DFT results

marcasite-type ruthenium diarsenide in Pnnm was studied in DFT (r2SCAN), where its shear modulus (VRH average) equals 119.5 GPa, its Young's modulus E in the Hill approximation equals 288.4 GPa, its polycrystalline Poisson's ratio ν (Hill average) equals 0.207, its polycrystalline P-wave velocity equals 6.266 km/s and its vt (polycrystal) equals 3.809 km/s.